{"formula": "BaCaCu3", "sg": "R-3m", "xc": "DFT-r2SCAN", "calculated Eg [eV]": 0.00}